First-principles data

amorphous Ga-Zn oxide (Ga:Zn = 2:1), O atom (neighbours Ga at 1.85 Å (which has 4 O), Ga at 1.86 Å (4 O), Ga at 1.98 Å (4 O)), defect-free, quenched sample 7, 1 eV broadening, energy scale calibrated to ZnO's measured peak; r²SCAN with a full core hole (remark: such values missed their lab check; a learned potential made the glass); O K-edge absorption onset at a cross section of 0.25 Mb: 532.91 eV; normalized first moment of the O K-edge XAS spectrum over 528–548 eV: 538.73 eV; energy of the 1st of 3 peaks in the oxygen K-edge X-ray absorption spectrum: 534.8 eV; O K-edge absorption peak energy (2nd of 3 peaks): 538.6 eV; energy of the 3rd of 3 absorption maxima at the oxygen K edge: 545.0 eV
bilayer of GaSe-type GaInS2 (S-In-Ga-S from the bottom) on PtSe2 in AbC BccB stacking, sites labeled bottom to top, uppercase for anions and lowercase for cations, strained to the same lattice parameter; HSE06-D3(BJ) on r²SCAN+rVV10 geometries (remark: not checked against measurements; sensitive to the layer spacing, which this method didn't relax); energy relative to AbC AbbA stacking: 8.57 meV per unit cell
α-Al2O3 [R-3c], Ga on Al's site next to Ga on Al's site, charge -1, spin 1/2, about C1 symmetry, nucleus: Ga with 6 O at 1.86 to 2.12 Å, part of the defect, 2.85 Å from the atom with the most spin; DD-PBE0 on HSE06 geometries (remark: this charge is never the stable one); nuclear quadrupole coupling constant (NQCC) of gallium-69: 10.3 MHz; local spin population from Voronoi analysis: 0.001 electrons
cubic SrTiO3 (Pm-3m) with F on 4.17% of the O sites (2.1×10²¹ cm⁻³), periodic array of neutral dopants, at the undoped r2SCAN lattice, no spin-orbit coupling; LAK on r²SCAN geometries (remark: not checked against measurements; forms that distort the whole host were lower); Fermi level relative to the conduction band minimum of the undoped host at the same electron concentration with a jellium background: 0.221 eV
monoclinic hafnium oxide [P2₁/c, #14], S–Ti defect pair (S_O–Ti_Hf), charge state -2, S = 1, O site with 3 Hf neighbors at 2.08 Å on average, approximate C1 symmetry; PBEsol on HSE06 geometries; sum of Hf atomic spin populations: 0.29 electrons; sum of O atomic spin populations: 0.34 electrons; sum of S atomic spin populations: 0.03 electrons; sum of Ti atomic spin populations: 1.34 electrons
rutile tin dioxide [P4₂/mnm, #136], Ga–In defect pair (Ga_Sn–In_Sn), charge -1, spin 1/2, about Cs symmetry, nucleus: In with 6 O at 2.11 to 2.28 Å, part of the defect, 2.28 Å from the atom with the most spin; PBEsol on HSE06 geometries; quadrupolar coupling constant C_Q of ¹¹⁵In: 131 MHz; local spin population from Voronoi analysis: -0.004 electrons
RhAl [Pm-3m], Sn on Al's site; DFT-r2SCAN (remark: not checked against measurements); solution energy of Sn relative to bulk Sn and bulk Al: 2.35 eV
CH₂CHCC(ads) → CHCHCC(ads) + H(ads) on RuAl(110) with mixed Al/Ru termination; rev-vdW-DF2 (remark: not checked against measurements); reaction energy relative to isolated adsorbed species, without coadsorbate interactions: -0.31 eV
amorphous SiO₂ with 4.1 OH groups/nm², C atom (bonded to 2 H, O and C; one of 4 alike) of intact adsorbed Hf(OEt)4, surface coverage 0.34 nm⁻²; r²SCAN on r²SCAN+rVV10 geometries (remark: one small patch, and a learned potential made the glass; the surface is metastable, as it has a lower form; at best metastable, as a reacted form is lower); C Bader charge (ground state): 0.55 e; Bader charge of C with the core hole (hole charge included): -0.50 e; Bader electrons gained by the adsorbate upon core-hole creation (overestimates the charge transfer): 0.05; max–min spread in initial-state C 1s chemical shifts among like atoms: 0.25 eV
magnesium oxide [Fm-3m, #225], Na–H defect pair (Na_Mg–Hᵢ), charge -1, spin 1/2, about C3v symmetry, nucleus: H with 1 Na at 1.84 Å, 3 Mg at 1.86 Å and 4 O at 1.95 to 2.00 Å, part of the defect and with the most spin; PBEsol on HSE06 geometries (remark: this charge is never the stable one); isotropic hyperfine constant a of the ¹H nucleus: 1077 MHz; ¹H anisotropic hyperfine constant b (A∥ = a + 2b): -0.40 MHz; local spin population from Voronoi analysis: 0.479 electrons
silicon carbide [P6₃mc, #186], B substituting for Si at the 90° Si-core basal Shockley partial, 4H polytype, Burgers vector 1/3⟨1-100⟩, line along ⟨11-20⟩, glide plane (0001), core structure: glide set, with the single-period reconstruction, one defect per 12.3 Å of line; HSE06 on r²SCAN geometries (remark: the same calculation in r2SCAN missed its lab check in Si); E_b to the dislocation (E_b > 0 attractive), E_F at midgap, q_core = 0, q_bulk = -1: 1.18 eV; segregation energy to the dislocation for charge state 0, sign chosen so that positive means attraction: 2.60 eV; segregation energy to the dislocation for charge state -1, sign chosen so that positive means attraction: 0.82 eV
AlSb [F-43m], interstitial Mg, charge +2, no free-carrier scattering, 1e20 defects/cm³; r²SCAN + T-matrix and Boltzmann transport (remark: this method missed its lab check on dopants that give free carriers; the defect's scattering is probably a little low); κ_lat at 300 K with defect-induced IFC changes alone (defect mass set to zero): 38.1 W/m-K